DFT results

r²SCAN predicts that a (100)-oriented Ta<sub>2</sub>NbW<sub>2</sub>Mo<sub>4</sub> surface (#12) (6.4 Å thick layer) has an E<sub>vac</sub> − E<sub>F</sub> of 4.29 eV.

PBEsol gives a (001)-oriented Pd<sub>6</sub>AgZn<sub>2</sub> surface (#69) (12.0 Å thick layer) an E<sub>vac</sub> − E<sub>F</sub> of 5.04 eV.

PBEsol predicts that a (110)-oriented ordered Zr<sub>0.5</sub>Ti<sub>0.5</sub>Fe surface (#123) (4.3 Å thick layer) has an E<sub>vac</sub> − E<sub>F</sub> of 3.93 eV.

r²SCAN gives a (11-20)-oriented LaAlSi<sub>2</sub> surface (#164) (8.3 Å thick layer) an E<sub>vac</sub> − E<sub>F</sub> of 3.47 eV.